According to r²SCAN, the (101) facet of tetragonal Pt<sub>4</sub>AgCu<sub>5</sub> in P4/mmm (10.8 Å film) has a DOS within ~0.2 eV of E<sub>F</sub> of 0.649 states/eV per atom.